Computed values

optB88-vdW//rev-vdW-DF2 predicts that N2H4 on the (0001) surface of ruthenium precovered with 11.8 fluorine atoms per nm² (simulation cell of 1.02 nm² in the surface plane) (remark: the same calculation in rev-vdW-DF2 missed its lab check on clean surfaces) has an adsorbate binding energy (negative = attractive) of -3.03 eV and an adsorption energy difference from the bare surface (positive if weaker) of -1.35 eV.
optB88-vdW//rev-vdW-DF2 predicts that NH3 on the (321) surface of molybdenum precovered with 6.3 bromine atoms per nm² (simulation cell of 1.11 nm² in the surface plane) (remark: the same calculation in rev-vdW-DF2 missed its lab check on clean surfaces; the layer rearranges into a higher form than its reference, and a lower one may exist) has an adsorbate binding energy (negative = attractive) of -1.09 eV and an adsorption energy difference from the bare surface (positive if weaker) of 0.10 eV.
r2SCAN+rVV10 gives N2 on the bare (10-10) surface of wurtzite ZnO (non-dissociative adsorption, θ = 0.75 nm⁻²) an electronic adsorption energy ΔE_ads, exothermic negative of -0.31 eV.